crystal & symmetry & case & experiment & method & remark & result \\
\hline
Cd5S4Se & Imm2 & (100) surface, 4.2 Å film & - & r2SCAN meta-GGA & - & surface formation energy 0.4 J/m^2 \\
mercuric telluride & F-43m & (110) face, t_film = 6.9 Å & HgTe (F-43m): ionisation energy = 5.5 eV (photoelectric threshold) & MS2 & - & VBM depth below vacuum 5.0 eV \\
HfMoN2 & P3m1 & - & - & DFT (PBEsol) & - & electronic density of states near the Fermi level (within about 0.4 eV) 0.536 states/eV per atom \\
L11 NiCu & - & (11-20) face, t_film = 3.8 Å & - & DFT (PBE) & - & surface formation energy 2.0 J/m^2 \\
Bi2Sb2TeSe5 & - & freestanding sheet & - & HSE06 hybrid DFT & doubtful: it includes the strain energy of another functional's geometry & mixing enthalpy ΔH_mix with respect to BiSbTe3 and BiSbSe3 in the same 2D structure 20.14 meV/atom \\
Rb4PtPdC4 & P-3m1 & (11-20) face, t_film = 10.7 Å & - & MACE-MPA-0 (machine-learned potential) & - & surface formation energy 0.3 J/m^2 \\
Sn2S3Se & - & freestanding sheet & - & SCAN & - & VBM depth below vacuum 6.6 eV \\
PdNiSi & P3m1 & (11-20) face, t_film = 4.0 Å & - & SevenNet-0 (machine-learned potential) & - & surface formation energy 1.2 J/m^2 \\